Calculated properties

When SrSnSeO6 (space group P312) is calculated with vdW-DF2, the elastic Debye temperature is 410.2 K.
When BaSr2Sc3Sn3H3 (space group R32) is calculated with GGA-PBEsol, the elastic Debye temperature is 275.0 K.